| crystal | case | functional | remark | transition-state energy referenced to the vapor-phase reactant [eV] |
|---|---|---|---|---|
| reaction Rh(cod)(Cp)* → Rh(cod)* + (Cp)* on Rh(111) precovered with 7.6 CO per nm² | 1.57 nm² cell, cod: 1,5-cyclooctadiene | RPBE//rev-vdW-DF2 | the path may rise further; any barrier to entering the layer is left out; only an estimate, as no saddle converged | 0.55 |
| surface reaction HCHO_ads → CH$_2$_ads + O_ads on Ru(0001) with 2.9 × 10¹⁴ cm⁻² of preadsorbed PF$_3$ | surface cell area 1.02 nm² | rev-vdW-DF2 | this method missed its lab check on clean surfaces' barriers; any barrier to entering the layer is left out | -0.56 |
| reaction Ir(C2H4)2(acac)* → Ir(CH3C(O)CC(CH3)O)(C2H4)2* + H* on Ir(111) precovered with 2.5 acac per nm² | 1.61 nm² cell, acac: acetylacetonate | rev-vdW-DF2 | this method missed its lab check on clean surfaces' barriers; the barrier may be far too high, as the path may not begin at the reactant's lowest pose; any barrier to entering the layer is left out | 0.30 |
| surface reaction CH$_3$CH$_2$I_ads → CH$_3$CHI_ads + H_ads on Mo(110) with 5.3 × 10¹⁴ cm⁻² of preadsorbed I | surface cell area 1.12 nm² | RPBE//rev-vdW-DF2 | the barrier may be too high, as the path starts above the reactants' lowest state; the layer rearranges into a higher form than its reference, and a lower one may exist | 2.03 |